1. NiGe (Pnma), MnP-type structure, axes b < a < c, in tension along [010], other stresses relaxed: r²SCAN smallest nickel–nickel separation at maximum stress between atoms that were neighbours at zero strain 2.59 Å, max. Ni-Ni interatomic distance at max. stress (zero-strain neighbor list) 2.98 Å, min. Ni-Ge distance at max. stress (neighbors defined at zero strain) 2.35 Å, maximum Ni–Ge bond length at peak stress (bonds as defined in the unstrained crystal) 2.50 Å